{"compound": "W2Y2O7", "space_group": "R3m", "method": "r2SCAN", "energy of formation [eV per atom]": -2.8}
{"compound": "langbeinite-type Zr2Ba2Si3O12", "method": "an estimate of Ce³⁺'s light (r2SCAN+U ΔSCF and a learned potential's force constants)", "remark": "in a strongly distorted host", "estimated Stokes shift of Ce³⁺ [eV]": 0.39, "estimated width of each of Ce³⁺'s two emission bands at 300 K [meV]": 242}
{"compound": "NiTlF6", "space_group": "R-3", "method": "HSE06", "theoretical least direct gap [eV]": 3.39}
{"compound": "Mo2TaO6", "space_group": "P42/mnm", "method": "r2SCAN", "bulk modulus [GPa]": 233}